First-principles data

| crystal | system | method | ⟨Hf–O⟩ [Å] | ⟨Hf–N⟩ [Å] | shortest intermolecular d(H···H) [Å] | smallest intermolecular C–H separation [Å] | smallest intermolecular O–H separation [Å] |
|---|---|---|---|---|---|---|---|
| solid Hf(C8H14NO2)2(NEt2)2 (C8H14NO2 has SMILES COCCN=C(C)C=C(C)[O-]) | molecular crystal, space group P21/c, 4 formula units per primitive cell, hypothetical packing copied from the Zr analogue | rev-vdW-DF2 | 2.064 | 2.222 | 2.20 | 2.78 | 2.70 |